Computed values

clean c-TaN(100) with a distorted structure, surface Ta atom (bonded to H and 5 N, and to Si of the adsorbate; 0.4 Å below the adsorbate-free surface's top heavy atom) beside reacted SiH3(NiPr2) (split into C6H16NSi (on N and Ta) and H (on Ta)), areal coverage of 0.65 per square nanometer by r²SCAN ΔSCF on r²SCAN+rVV10 geometries (remark: its lab check passed, but had no case like this; the thin slab distorts; the surface is metastable, as it has a lower form; the slab is probably too thin, so it may be 0.4 eV off; other products may be lower) → binding energy offset of the tantalum 4f7/2 photoemission peak from the substrate's own peak -0.32 eV, initial-state component of the Ta 4f7/2 binding energy shift with respect to the substrate line -0.50 eV, Ta 4f7/2 final-state shift vs. the substrate line 0.18 eV